Simulation summary

Y2Pt3Si (Pc) by r²SCAN -> density 11.38 g/cm3, energy relative to competing phases 24 meV per atom, E_coh 6.27 eV per atom, N(E_F) 0.34 per eV per atom
Ge4 Te1 (No. 63) by r2SCAN+rVV10 -> shear elastic modulus 27 GPa, elastic modulus 67 GPa
PdPt9 (P4/m) by r²SCAN (remark: the magnetic order is undecided) -> magnetic moment per atom 0.25 μ_B/atom
Ba3 Mg1 O4 (No. 187) by r²SCAN -> formation energy -2.60 eV per atom
FeSi2O6 (C2/c) by r2SCAN+U -> largest site-resolved magnetic moment 3.34 μB, saturation magnetization 0.00 T, magnetic energy difference ΔE = E_other − E_FM (lowest-energy other order) -95 meV per magnetic atom
Cr2 Lu1 Mo5 O12 (No. 1) by r2SCAN+U (remark: the magnetic order is undecided) -> magnetic moment per atom 0.15 μ_B/atom
Co2 O3 (No. 119) by the RPA on the spins' coupling (on r2SCAN+U's orbitals) -> RPA energy difference ΔE = E(AFM) − E(FM) -373 meV per magnetic atom
IrV2O5 (P1) by r2SCAN+U -> formation energy -1.90 eV per atom
La4Zn5P (P-3m1) by r²SCAN -> V/N 25.6 Å^3/atom
Co3Ni4 (I4/mmm), u: 5.0, double counting: fixed, bands: r2scan, kelvin: 600 by r2SCAN+DMFT at 600 K with U = 5 eV and a fixed double counting, paramagnetic -> charge gap of the paramagnetic DMFT solution 0.0 eV, DMFT long-time local moment along one axis in the paramagnetic state, maximum over sites 0.81 μB, largest instantaneous local magnetic moment along one axis from DMFT 1.60 μB
Ca2 Fe1 Ga1 O5 (No. 46) by r²SCAN -> magnetic moment per atom 0.00 μ_B/atom
Fe2 O3 (No. 74) by r2SCAN+U -> shear elastic modulus 62 GPa, elastic modulus 165 GPa [experimental value: Fe2 O3 (hematite, R-3c): Young's modulus 200 GPa (approximate); Fe2 O3 (trigonal, R-3c): shear modulus 93 GPa (polycrystal, 293 K, isotropic average from single-crystal data)]
Ge1 Ta4 (No. 166) by r²SCAN -> magnetic moment per atom 0.00 μ_B/atom
Co3 O5 Zr1 (No. 7) by r2SCAN+U+rVV10 -> V/N 11.6 Å^3/atom
BaNiAlSi2 (P3m1) by r²SCAN -> density 4.42 g/cm3, energy relative to competing phases 182 meV per atom, E_coh 4.29 eV per atom, N(E_F) 0.61 per eV per atom
Ba3 Mo1 O1 Se4 (No. 2) by r²SCAN -> density 5.20 g/cm3, energy relative to competing phases 113 meV per atom, E_coh 4.71 eV per atom
Ba1 Ni1 O6 Te1 (No. 149) by r2SCAN+U -> V/N 14.3 Å^3/atom
F1 N1 W1 (No. 185) by r²SCAN -> formation energy -1.36 eV per atom
NaAg2F6 (C2/c) by r²SCAN -> shear elastic modulus 13 GPa, elastic modulus 36 GPa
As1 Sb1 (0001) (No. 166) by r2SCAN+rVV10 -> work function φ 4.25 eV
Bi6 O19 Sr4 (No. 197) by r2SCAN+rVV10 -> incompressibility 48 GPa
Cr2 Ge2 Ti1 Zr1 (0 0 1) (No. 107) by r²SCAN -> E_surf 1.75 J m⁻²
Na2CdOF2 (P4/nmm) by r2SCAN+rVV10 -> magnetic moment per atom 0.00 μ_B/atom
Li2IrTeSe5 (P212121) by r²SCAN -> formation energy -0.59 eV per atom
CaCO3 (P63/mmc), (10-11) surface by r²SCAN (remark: may be polar) -> E_surf 1.14 J m⁻² [experimental value: CaCO3 (calcite, R-3c): surface energy 0.23 J/m² (single crystal, (10-11) face, cleavage rhombohedron plane)]
Fe1 Na1 O4 Se1 (No. 14) by r2SCAN+U+rVV10 -> largest site-resolved magnetic moment 3.88 μB, saturation magnetization 0.00 T, magnetic energy difference ΔE = E_other − E_FM (lowest-energy other order) -153.5 meV per magnetic atom
Au3 Ba4 Ra2 Sb3 (112̄0) (No. 164) by r2SCAN+rVV10 -> E_surf 0.60 J m⁻²
S5 V2 Zr1 (No. 2) by r2SCAN+rVV10 -> V/N 19.1 Å^3/atom
Co1 Si2 Y1 (No. 11) by r²SCAN -> shear elastic modulus 75 GPa, elastic modulus 189 GPa
Co1 Li2 Sn5 (No. 24) by r²SCAN -> formation energy -0.01 eV per atom
MnAl2VS5 (P2/m) by r²SCAN -> density 2.98 g/cm3, energy relative to competing phases 45 meV per atom, E_coh 4.53 eV per atom
S5 Sb2 Si1 (No. 2) by r2SCAN+rVV10 -> density 3.31 g/cm3, E_coh 3.67 eV per atom